Calculated properties

At the HSE06 on r²SCAN geometries level, a Zn atom (bonded to 4 O; 3.32 Å from the defect) at an O vacancy holding two H (charge +2; as one H on metal and a hydroxyl; the missing O was bonded to 1 In, 1 Ga and 2 Zn; nearest metals Ga at 1.8 Å, Zn at 2.1 Å, In at 2.3 Å, Zn at 2.5 Å and Zn at 3.3 Å) in amorphous InGaZnO$_4$ cooled from the melt at 270 K/ps (remark: such values missed their lab check; a learned potential made the glass) shows a quadrupole coupling C_Q of ⁶⁷Zn of 22.8 MHz.